| crystal | symmetry | system | functional | remark | result |
|---|---|---|---|---|---|
| CdHg4S5 | I-4 | - | r2SCAN meta-GGA | - | volume per atom 26.0 A^3/atom |
| Nb3Ru5Ta2 | P2/m | - | HSE06 hybrid DFT | - | near-Fermi-level density of states (DOS, window half-width ≈ 0.4 eV) 0.432 states/eV per atom |
| Cd5MgTe6 | P-4m2 | - | r²SCAN+D3(BJ) | - | theoretical max. energy gap near EF 1.469 eV; theoretical E_gap (HOMO-LUMO) 1.469 eV |
| InSn2 | I4/mmm | (001) face, film thickness 22.1 Å | DFT (PBEsol) | - | E_vac − EF 4.10 eV |
| Cd2Mg2Se3Te | Cm | - | HISS+SOC | - | theoretical max. energy gap near EF 2.138 eV; theoretical E_gap (HOMO-LUMO) 2.138 eV |
| Sc2Mn2CSi2 | I4/mmm | neutral C vacancy, 35-atom cell | r²SCAN+rVV10 | doubtful | near-Fermi-level density of states (DOS, window half-width ≈ 0.4 eV) 0.668 states/eV per atom; spin polarization ratio near the Fermi energy -1.97 %; cell spin magnetic moment 15.54 Bohr magnetons; maximum local spin moment 2.404 Bohr magnetons |
| La3N6W2 | I4/mmm | (101) face, film thickness 11.7 Å | rev-vdW-DF2 | doubtful: it includes the strain energy of another functional's geometry | surface energy per unit area 1.51 J m⁻² |
| zinc-blende cadmium selenide | - | Sn_Cd defect, substitution level 1/16 | GAM | doubtful: it includes the strain energy of another functional's geometry | ΔE_sub 0.79 eV |
| InNbTi2 | Cmcm | - | r2SCAN meta-GGA | - | formation energy per atom -0.21 eV atom⁻¹ |
| FeSi-type RuSi | P213 | Ni substituting for Si, 1 in 16 | DFT (PBEsol) | - | ΔE_sub 2.25 eV |
| Al5Ti6W | Cmmm | - | r2SCAN meta-GGA | - | volume per atom 16.1 A^3/atom |
| La6PtZn5 | C2/m | neutral Zn_i defect, 36-atom simulation cell | r2SCAN meta-GGA | - | near-Fermi-level density of states (DOS, window half-width ≈ 0.4 eV) 0.779 states/eV per atom |
| Cr2S6Ta | P-31m | - | r²SCAN+D3(BJ) | - | formation energy per atom -1.03 eV atom⁻¹ |
| pyrite-type magnesium peroxide | - | Ag_Mg defect, substitution level 1/16 | DFT-LDA | doubtful: it includes the strain energy of another functional's geometry | ΔE_sub 6.33 eV |
| Ga2In4LaPd | P4/mmm | - | DFT-LDA | - | near-Fermi-level density of states (DOS, window half-width ≈ 0.4 eV) 0.335 states/eV per atom |
| CaNiSi2 | P63/mmc | (11-20) face, film thickness 7.7 Å | rMS-RPBEl | doubtful: it includes the strain energy of another functional's geometry | surface energy per unit area 1.03 J m⁻² |